Crystal, Symmetry, System, Theory, Remark, Result
Ge2ZrSiO6, "P4/mmm, #123", -, SevenNet-0 (machine-learned potential), -, average volume per atom 12.2 Å3/atom
Al3As2Sb, "P3m1, #156", -, GGA-PBEsol, -, harmonic average of the effective mass of holes over crystal directions 0.225 m_0; Hill shear modulus 34.81 GPa; Young's modulus (Voigt–Reuss–Hill average) 88.44 GPa; elastic constant C11 116.4 GPa; elastic constant C12 40.15 GPa
NbMnCl6, "P-31m, #162", -, MACE-MPA-0 (machine-learned potential), doubtful: it includes the strain energy of another functional's geometry, enthalpy of formation -1.28 eV/atom
lanthanum gallium oxide, "Imma, #74", -0.75% uniaxial strain along [001], GGA-PBE, -, distance from lanthanum to the furthest atom in its first coordination sphere 2.512 Å; strain averaged over the two transverse directions 0.238 %